PaBiBa2O6 (P2_1/c) was studied in a calculation of effective masses (r²SCAN on HSE06's structure, without spin-orbit coupling), where its hole effective mass in the heaviest direction equals 1.20 m₀, its VB1–VB2 splitting at the VBM equals 0.01 eV, its minimum CB to CB+1 separation ΔE_min around the CBM equals 0.00 eV, its closest approach in energy of the top valence band to the next lower band around the VBM equals 0.00 eV, its absolute CBM offset between spin channels equals 0.00 eV and its splitting between the spin-up and spin-down valence band maxima equals 0.00 eV.
Within scattering in proportion to the density of states in r²SCAN with spin-orbit coupling, α-GaGeTe (temperature: 600) is found to have a Seebeck coefficient S at 600 K and zero doping for a scattering rate proportional to the density of states of 267 μV K⁻¹.
Within r²SCAN+D4, Mo2CCl2 (P-3m1) is found to have a site magnetic moment (max.) of 0.78 μ_B, a magnetisation μ_0M of 0.00 T and an energetic preference for ferromagnetism over the lowest-lying alternative ordering of -57 meV per magnetic atom.
Within r²SCAN+rVV10, Ga2Ba2Se (R-3m) is found to have an E_form of -1.28 eV atom⁻¹.
Within DFT (r2SCAN), WNd2O6 (P2_12_12_1) (remark: without LO-TO splitting) is found to have a maximum zone-center phonon frequency (no LO-TO splitting) of 830 1/cm.
Within DFT (r2SCAN), Ni9Zn3Na4O16 (P-1) is found to have a ρ_calc of 5.90 g/cc, a signed distance to the hull of all other phases (positive above) of 33 meV per atom and an energy of cohesion of 4.34 eV atom⁻¹.
Within DFT (r2SCAN), RuMoP2 (P6_3/mmc) is found to have an E_form of -0.57 eV atom⁻¹.
Experimentally, SnPtS (orthorhombic) has a density of 10.06 g/cm³ (X-ray density). Within vdW-DF3-opt2, SnPtS (R3) is found to have a ρ_calc of 9.81 g/cc and a signed distance to the hull of all other phases (positive above) of -106 meV per atom.
When ZnSe (F-43m) is measured, the band gap is 2.58 eV (sphalerite, at Γ). Within hybrid DFT (HSE06), zinc blende ZnSe is found to have a calculated smallest direct gap of 2.48 eV.
NaSbP2S6 (R3) was studied in r²SCANh, where its E_form equals -0.51 eV atom⁻¹.
Within DFT (r2SCAN), GaAuZr (P-6m2) is found to have a room-temperature resistivity of 54.6 μΩ·cm.
CdAu2Pd (P4/mmm) (wavelength: 633, thickness: 10) was studied in DFT (r2SCAN), where its average 700–1350 nm optical absorption per particle volume for a small spherical nanoparticle in water equals 3.6 μm² per μm³ and its avg. imaginary dielectric constant from band-to-band transitions (800–2500 nm) equals 30.3.